First-principles data

Crystal, Space group, Case, Theory, Remark, Result, experiment
orthorhombic MoWGe2Si2, Amm2, "(010)-oriented surface, 4.6 Å film", revPBE, doubtful: it includes the strain energy of another functional's geometry, surface energy 1.68 J/m2, -
trigonal Sn2NbS6, P-3m1, -, LDA, -, density of states within about 0.4 eV of the Fermi level 0.259 states/eV per atom, -
cubic SnCs4S4, P-43m, "N incorporated on the S sublattice (NS), 1 in 16", PBE, -, lattice constant a 7.190 Å; mean distance from the doped site to its nearest neighbour 2.069 Å; change in volume per atom 2.325 %, -
monoclinic AlGaIn2Sc4N8, Cm, -, WC, doubtful, mean electron mass 0.41 m_e, -
trigonal GaInAs2, P3m1, -, PBEsol, -, lattice constant a 4.142 Å; lattice constant c 6.848 Å; density 5.456 g/cm³; mean distance to the nearest neighbour 2.503 Å; shortest distance between two atoms 2.457 Å, -
hexagonal NbTaSc2N4, P-6m2, -, PBE, without LO-TO splitting, top optical phonon 668 cm-1, -
rock-salt PbSe, Fm-3m, "(001) surface, 9.3 Å film", WC, doubtful: it includes the strain energy of another functional's geometry, surface energy 0.29 J/m2, -
SnSiGe2, P3m1, "P substituting for Ge (site 5 of 6), 5.56% P", PBE, -, calculated gap between filled and empty levels 0.000 eV; calculated widest gap near the Fermi level 0.241 eV, -
Pt2GeSi, Pmc21, "neutral Ge vacancy, 32-atom cell, from the pure elements", r²SCAN, doubtful: it includes the strain energy of another functional's geometry, defect formation energy 0.22 eV, -
trigonal VSe2, P-3m1, under +1.5% of biaxial strain in the (0001) plane, PBE+D3(BJ), -, lattice constant a 3.342 Å; lattice constant c 5.915 Å, "unstrained VSe2 (CdI2 type, P-3m1): a = 3.355, c = 6.134 Å"
fcc Mg, -, "neutral lattice vacancy (VMg), 36-atom cell, from the pure elements", PET-OMat-S (machine-learned potential), -, defect formation energy 0.75 eV, Mg (P63/mmc): vacancy formation energy 0.89 eV (single-vacancy assignment uncertain)
cubic YB6, Pm-3m, "neutral B interstitial (B_i), 28-atom cell", r²SCAN, -, density of states within about 0.4 eV of the Fermi level 0.092 states/eV per atom, -
cubic LiPd3, Pm-3m, -, r²SCAN, -, calculated band gap 0.00 eV, -
orthorhombic Hf3Pb3N8, Imm2, "S incorporated on the N sublattice (SN) (site 4 of 4), 1 in 16", r²SCAN, -, calculated gap between filled and empty levels 0.000 eV, -
rhombohedral Pb4S3Se, R-3m, "(10-10)-oriented surface, 3.7 Å film", PBE, -, calculated smallest direct gap 1.004 eV, -
In4AlP2As3, C2, "(100) surface, 14.0 Å film", PBEsol, -, mean distance to the nearest neighbour 2.512 Å; distance between the film's outermost nuclei 13.89 Å; shortest distance between two atoms 2.377 Å, -
CdCl2, R-3m, "sheet, 3 layers", LDA, doubtful, hole mass (harmonic mean over directions) 1.041 m_e, -
In3GaAl2N6, P3m1, "neutral Ga-on-Al antisite (site 1 of 2), 36-atom cell, from the pure elements", PBEsol, -, defect formation energy 1.62 eV, -
orthorhombic AlRe2B2, Cmmm, "neutral B monovacancy (VB), 25-atom cell, from the pure elements", r²SCAN, -, defect formation energy -1.04 eV, -
GaN, -, two-dimensional structure, HSE06, -, electron affinity 2.60 eV, -
orthorhombic GeSiO4, Pmn2_1, "(100)-oriented surface, 8.4 Å film", PBEsol, -, calculated band gap 1.17 eV, -
AlAs, -, "(10-10)-oriented film, about 14 Å thick", LDA, -, electron affinity 4.12 eV, -
Sn2Zr2S4TeSe3, -, two-dimensional structure, revPBE, -, energy of mixing from ZrSnS2Se2 and ZrSnS2Te2 as such sheets 1.844 meV/atom, -
rhombohedral AuPd, R-3m, -, PBE, doubtful, density of states within about 0.2 eV of the Fermi level 0.655 states/eV per atom, -